With DFT-r2SCAN, we obtain for a (010) slab of Ti₃CO₂ in Fddd, no. 70 (terminated by Ti over TiCO₂) a γ_surf of 1.48 J m-2.